First-principles data

MnCo3PbGe3 (space group R3, #146) was studied in MACE-MPA-0 (machine-learned potential) (remark: without LO-TO splitting), where its ω_max(Γ) equals 250 cm⁻¹.